{"compound": "cubic GeTe (100) with a hexagonal BeO (10-10) overlayer", "method": "r2SCAN+rVV10", "work of separation [J/m²]": 0.51, "shortest distance across [Å]": 2.72, "interface dipole [eV]": 0.11}